SevenNet-l3i5+D3(BJ) (machine-learned potential) gives Al2Ga6TeSe7 (P3m1) ((10-10) biaxial strain, ε = +0.5%) an energy relative to the unstrained cell of 0.197 meV/atom and a mean in-plane stress, positive in tension of 0.242 GPa.
DFT-PBEsol predicts that Pd2Mn (Pnma) (under uniaxial strain of +1% in the [001] direction) has a volume of 14.3 Å³ per atom.
DFT-PBEsol gives WTiCN (R3m) a density of states within about 0.2 eV of the Fermi level of 0.340 states/eV per atom and a mean Fermi velocity of 6.208 10⁵ m/s.
GFN1-xTB (tight binding) predicts that In7P6As (Imm2) (remark: without LO-TO splitting) has a top optical phonon of 350 cm⁻¹.
DFT-r2SCAN predicts that AgMo (Cmmm) has an energy of formation of 0.54 eV per atom.
AM05 predicts that 2H-GaCuO2 (P63/mmc) ((0001) biaxial strain, ε = +1.6%) has an energy relative to the unstrained cell of 4.694 meV/atom and a mean in-plane stress, positive in tension of 4.046 GPa.
DFT (LDA) predicts that TaSiC2 (P3m1) (under uniaxial strain of -1.5% in the [11-20] direction) has a density of states within about 0.4 eV of the Fermi level of 0.352 states/eV per atom, an energy relative to the unstrained cell of 2.930 meV/atom and a uniaxial stress, positive in tension of -5.128 GPa.
DFT-HSE06 predicts that MgO (Pm-3n) has a theoretical band gap of 4.43 eV. In the lab, MgO (phase not stated) shows a band gap of 7.8 eV (bulk value, approximate).